DFT results

Q: What does r2SCAN+rVV10 give for Mg-Si co-doped wurtzite AlN with 8.33% Mg and 8.33% Si on the cation sites ((0001) film, equibiaxial strain +2%, one SQS realization, cell contents Al₄₀Mg₄Si₄N₄₈)?
A: The average bond distance of Mg to its bonded neighbors is 2.048 Å.